| Crystal | System | Theory | Calculated band-gap energy [eV] | experiment |
|---|---|---|---|---|
| tetragonal SrHfO3 | [100] axis strained uniaxially by +2.25% | DFT (LDA) | 3.81 | unstrained SrHfO3 (cubic perovskite, Pm-3m): band gap = 6.1 eV |